vacant O site in a stack of (010)-oriented monoclinic HfO$_2$ between TiN(001) contacts with 7.5×10¹⁴ more O atoms per cm², site in the monoclinic-phase HfO$_2$ film with 4 Hf bonds, 7.0 Å from the electrode's outermost plane at interface 2, 9.4×10¹³ cm⁻²; hybrid DFT (HSE06) (remark: one site in one model; only metastable here; not checked against measurements); defect formation energy for electrons exchanged with the electrode Fermi level, with respect to O$_2$ molecules: 6.45 eV; energy to scavenge this O into the electrode by exchange with an inner N, which moves towards or into the interface (ΔE < 0 favourable): 5.87 eV; ΔE(O at this site + existing V_N in electrode → O on the N site), negative if downhill: 1.70 eV; O transfer energy from this site to the nearer interface (negative = favourable): 4.18 eV